With DFT-r2SCAN, we obtain for the (11-26) face of Mn<sub>3</sub>BeCaO<sub>8</sub> (R-3m, rhombohedral) (remark: perhaps lowered by a distortion) a surface energy γ of 0.96 J/m2. Calculations on PbSi<sub>6</sub> (R-3, rhombohedral) with DFT-r2SCAN yield a crystal density of 4.01 g/cm3, a formation energy with respect to competing phases of 155 meV per atom and an atomization energy per atom of 4.25 eV/atom. With DFT-PBEsol, we obtain for the (2 0 1) face of SnHf (P2<sub>1</sub>3, cubic) a surface energy γ of 1.32 J/m2. Calculations on Be<sub>13</sub>Si<sub>3</sub>B<sub>6</sub>C<sub>2</sub> (P-4m2, tetragonal) with DFT-r2SCAN yield a theoretical electronic band gap of 0.30 eV. Calculations on Hf<sub>3</sub>Si<sub>5</sub> (Cmcm, orthorhombic) with DFT-r2SCAN yield a ΔE<sub>f</sub> of -0.44 eV/atom. Calculations on In<sub>2</sub>YN<sub>3</sub> (P6<sub>3</sub>mc, hexagonal) with DFT-r2SCAN yield a crystal density of 6.47 g/cm3, a formation energy with respect to competing phases of 59 meV per atom, an atomization energy per atom of 4.54 eV/atom and a density of states at the Fermi level of 0.13 per eV per atom. With r2SCAN+rVV10, we obtain for the (0 0 1) face of HgNaAs (Fddd, orthorhombic) a surface energy γ of 0.41 J/m2. Calculations on TiHfSe<sub>3</sub> (P3m1, trigonal) with r2SCAN+rVV10 yield a ΔE<sub>f</sub> of -1.44 eV/atom. Calculations on In<sub>4</sub>SrNa<sub>15</sub>O<sub>9</sub>F<sub>11</sub> (Pm, monoclinic) with DFT-r2SCAN yield a magnetic moment of 0.00 Bohr magnetons per atom. Calculations on Zr<sub>2</sub>SrBaO<sub>6</sub> (I-42m, tetragonal) with DFT-HSE06 yield a theoretical minimum direct energy gap of 5.06 eV. With DFT-r2SCAN, we obtain for the (01-12) face of Mg<sub>2</sub>BaSb<sub>2</sub> (P-3m1, trigonal) a surface energy γ of 0.57 J/m2. With r2SCAN+rVV10, we obtain for NbCrYO<sub>7</sub> (P2<sub>1</sub>/c, monoclinic) a theoretical minimum direct energy gap of 2.93 eV. With r2SCAN+U+rVV10, we obtain for FeTl<sub>3</sub>I<sub>5</sub> (Pmma, orthorhombic) a crystal density of 6.51 g/cm3 and a formation energy with respect to competing phases of 33 meV per atom. Calculations on the (310) surface of PdGeO4 (Cmmm) with DFT-r2SCAN yield a surface energy γ of 1.45 J/m2. Calculations on the (1 1 0) face of MgCu<sub>2</sub>GeSe<sub>4</sub> (Pmn2<sub>1</sub>, orthorhombic) with r2SCAN+rVV10 yield a surface energy γ of 0.43 J/m2. Calculations on Rb2K2TiSiF12 (P-3m1) with DFT-r2SCAN yield a magnetic moment of 0.00 Bohr magnetons per atom. With r2SCAN+rVV10, we obtain for MnMgGeTe<sub>3</sub> (Pmn2<sub>1</sub>, orthorhombic) a magnetic moment of 0.00 Bohr magnetons per atom. With DFT-r2SCAN, we obtain for the (110) surface of Ti2Mn4AlSi (P4/mmm) a surface energy γ of 1.76 J/m2. With r2SCAN+U, we obtain for NiSr<sub>3</sub>O<sub>5</sub> (C2/m, monoclinic) (remark: the magnetic order is undecided) a maximum on-site magnetic moment of 0.63 μ_B, a magnetisation μ<sub>0M</sub> of 0.04 T, a magnitude of the spin polarisation P at the Fermi energy of 74 % and an energy advantage of parallel spin alignment over the best alternative arrangement of 0.0 meV per magnetic atom. With r2SCAN+U+rVV10, we obtain for Sn<sub>2</sub>NiO<sub>5</sub> (Pm, monoclinic) a mean atomic volume of 11.5 Å^3/atom. Calculations on In<sub>3</sub>Ni<sub>2</sub>Sc<sub>4</sub>Si (Pmc2<sub>1</sub>, orthorhombic) with DFT-r2SCAN yield a ΔE<sub>f</sub> of -0.59 eV/atom. With DFT-r2SCAN, we obtain for NiRb<sub>2</sub>Se<sub>3</sub> (C2/m, monoclinic) a ΔE<sub>f</sub> of -0.81 eV/atom. With DFT-r2SCAN, we obtain for HfMg<sub>2</sub>GeO<sub>6</sub> (P2<sub>1</sub>/c, monoclinic) (no spin) a mean atomic volume of 12.1 Å^3/atom. Calculations on TiGa<sub>2</sub>S<sub>5</sub> (P-1, triclinic) with r2SCAN+rVV10 yield a mean atomic volume of 21.0 Å^3/atom. With DFT-r2SCAN, we obtain for the (0 1 0) face of TaBiO<sub>5</sub> (Cc, monoclinic) a surface energy γ of 0.81 J/m2. With DFT-r2SCAN, we obtain for AlCoB (Pmmm, orthorhombic) a mean atomic volume of 9.6 Å^3/atom. Calculations on TaSc<sub>2</sub>FeS<sub>6</sub> (P3m1, trigonal) with r2SCAN+rVV10 yield a theoretical electronic band gap of 0.00 eV. Calculations on Mo2SbO6 (P42/mnm) with r2SCAN+U yield a maximum on-site magnetic moment of 1.68 μ_B, a magnetisation μ<sub>0M</sub> of 0.00 T and an energy advantage of parallel spin alignment over the best alternative arrangement of -39 meV per magnetic atom. With GW (G0W0 from r2SCAN), we obtain for ZnGa2GeP4 (I-4) (start: r²SCAN) a theoretical electronic band gap of 1.80 eV. With DFT-r2SCAN, we obtain for MnGaSi (Pmma) a ΔE<sub>f</sub> of -0.17 eV/atom. Calculations on Ag<sub>2</sub>Fe<sub>3</sub>HfAs<sub>4</sub> (P2<sub>1</sub>/m, monoclinic) with r2SCAN+rVV10 yield a maximum on-site magnetic moment of 2.90 μ_B, a magnetisation μ<sub>0M</sub> of 0.10 T, a magnitude of the spin polarisation P at the Fermi energy of 4 % and an energy advantage of parallel spin alignment over the best alternative arrangement of -56 meV per magnetic atom. Calculations on V<sub>8</sub>Fe<sub>13</sub>Mg<sub>3</sub>O<sub>32</sub> (C2/m, monoclinic) with r2SCANh yield a theoretical minimum direct energy gap of 0.91 eV, a crystal density of 4.88 g/cm3 and a formation energy with respect to competing phases of 1 meV per atom.